Calculated properties

PET-OMat-S+D3(BJ) (machine-learned potential) predicts that CdCu₂Se₄Si (I4̄2m, #121) (remark: without LO-TO splitting) has a highest phonon wavenumber at q = 0 (without LO–TO splitting) of 411 cm^-1.

DFT (r2SCAN) predicts that Ti3Ir2CoAl3 (P-62m) has a minimum optical phonon frequency ω_min at the Γ point (imaginary modes negative) of 98.55 cm^-1.

r2SCAN0 gives AlF₆Rh (R3̄, #148) an atomic volume of 11.0 A^3/atom.

DFT (PBEsol) gives ScTeSe (Cm) a K_0 of 62 GPa.

RPA@r2SCAN predicts that TiSi4C5 (P3m1) has a formation enthalpy of -0.23 eV atom⁻¹.

DFT (r2SCAN) predicts that TiTaCo2Si2 (Amm2) has a N(E) within ~0.2 eV of E_F of 0.653 states/eV per atom.

r2SCAN+rVV10 gives NiSe₄Te (P1̄, #2) (constrained to the PtTeSe₄ lattice) a N(E) within ~0.2 eV of E_F of 0.502 states/eV per atom.

DFT (PBEsol) predicts that LiMgPdSn-type AlCoMnNi has a minimum optical phonon frequency ω_min at the Γ point (imaginary modes negative) of 230.1 cm^-1.

MS0 gives I₆K₂LaRb (R3, #146) an atomic volume of 52.2 A^3/atom.

LAK predicts that Ag₃CuPd₂Sn₂ (Amm2, #38) (remark: doubtful: it includes the strain energy of another functional's geometry) has a formation enthalpy of -0.01 eV atom⁻¹.

DFT-LDA gives rock-salt ZrC (Fm-3m) (-1% uniaxial strain along [111]) a N(E) within ~0.2 eV of E_F of 0.155 states/eV per atom and a mean Fermi speed of 5.425 10⁵ m/s.

hybrid DFT (HSE06) gives TiPt2Ga (P63/mmc) a formation enthalpy of -0.98 eV atom⁻¹.